We ran r2SCAN meta-GGA on the CdV2O4(100) surface (Fd-3m) and found that its surface formation energy is 1.21 J m⁻².
When the (110) surface of ScTaRu2 (Fm-3m) is calculated with r²SCAN+rVV10, the surface formation energy is 2.86 J m⁻².
When the (130) surface of Ti2ZnGa3 (Cmmm) is calculated with r2SCAN meta-GGA, the surface formation energy is 1.69 J m⁻².
We ran r²SCAN+rVV10 on the LiTeBr4(111) surface (P-1) (remark: perhaps lowered by a distortion) and found that its surface formation energy is 0.17 J m⁻².
When the Ac3InSe6(110) surface (Cmc21) is calculated with r²SCAN+rVV10, the surface formation energy is 0.61 J m⁻².
When the (100) surface of Mn3CoSi (P213) is calculated with r2SCAN meta-GGA, the surface formation energy is 1.96 J m⁻².
When the (210) surface of CsCl-type TlI (Pm-3m) is calculated with r²SCAN+rVV10, the surface formation energy is 0.28 J m⁻².
We ran r2SCAN meta-GGA on the (010) surface of Sc4As3Se (Cmmm) and found that its surface formation energy is 0.70 J m⁻².
We ran r²SCAN+rVV10 on the ordered CdTe0.5Se0.5(102) surface (I-42d) and found that its surface formation energy is 0.42 J m⁻².
When the CuGa5Se8(001) surface (P-42m) is calculated with r2SCAN meta-GGA, the surface formation energy is 0.26 J m⁻².
We ran r2SCAN meta-GGA on the Sr24CeHf5O36(11-20) surface (P-3) and found that its surface formation energy is 0.84 J m⁻².
We ran r2SCAN meta-GGA on the TaNb2B4(015) surface (Immm) and found that its surface formation energy is 2.92 J m⁻².